Within r2SCAN+U, TlCuHg$_{2}$F$_{8}$ in P$\bar{1}$ is found to have a Bader partial charge averaged over Tl sites of 1.53 e, a Bader partial charge averaged over Cu sites of 1.41 e, a Bader partial charge averaged over Hg sites of 1.34 e and a Bader partial charge averaged over F sites of -0.70 e.
Within r2SCAN+rVV10, Ca3CdCl8 in R-3m is found to have a Bader partial charge averaged over Ca sites of 1.60 e, a Bader partial charge averaged over Cd sites of 1.23 e and a Bader partial charge averaged over Cl sites of -0.75 e.
VMnSi in P$\bar{6}$2m was studied in DFT-r2SCAN, where its Bader partial charge averaged over V sites equals 0.97 e, its Bader partial charge averaged over Mn sites equals 0.06 e and its Bader partial charge averaged over Si sites equals -1.04 e.
Within DFT-r2SCAN, V$_{6}$Mo$_{5}$Si in Immm is found to have a Bader partial charge averaged over V sites of 0.70 e, a Bader partial charge averaged over Mo sites of -0.61 e and a Bader partial charge averaged over Si sites of -1.10 e.
Within DFT-r2SCAN, Li$_{4}$OsO$_{5}$ in I4/m is found to have a Bader partial charge averaged over Li sites of 0.90 e, a Bader partial charge averaged over Os sites of 2.54 e and a Bader partial charge averaged over O sites of -1.23 e.
ScFeBC in P4/nmm was studied in DFT-r2SCAN, where its Bader partial charge averaged over Sc sites equals 1.79 e, its Bader partial charge averaged over Fe sites equals 0.15 e, its Bader partial charge averaged over B sites equals 0.30 e and its Bader partial charge averaged over C sites equals -2.24 e.
orthorhombic CeRu2CP in Cmcm, no. 63 was studied in DFT-r2SCAN, where its Bader partial charge averaged over Ce sites equals 1.65 e, its Bader partial charge averaged over Ru sites equals 0.03 e, its Bader partial charge averaged over C sites equals -1.11 e and its Bader partial charge averaged over P sites equals -0.61 e.
Within DFT-r2SCAN, IrSbSe in Pca2$_{1}$ is found to have a Bader partial charge averaged over Ir sites of -0.37 e, a Bader partial charge averaged over Sb sites of 0.75 e and a Bader partial charge averaged over Se sites of -0.37 e.